{"formula": "BaGeP2", "sg": "I-42d, no. 122", "xc": "GGA-PBEsol", "C33 [GPa]": 53.06, "C44 [GPa]": 19.39, "ν_VRH": 0.300, "polycrystalline longitudinal elastic wave velocity vl [km s⁻¹]": 4.293, "speed of sound (shear waves, polycrystal) [km s⁻¹]": 2.295, "θD from elastic constants [K]": 260.1}
{"formula": "lithium barium ruthenium oxide LiBa2RuO6", "sg": "R-3m, no. 166", "case": "calcium replacing lithium, substitution level 1/4", "xc": "r²SCAN", "a-axis length [Å]": 5.747, "unit-cell edge length c [Å]": 28.70, "mean dopant–neighbour distance over the 6 closest atoms [Å]": 2.241, "volumetric strain based on volume per atom [%]": 3.948}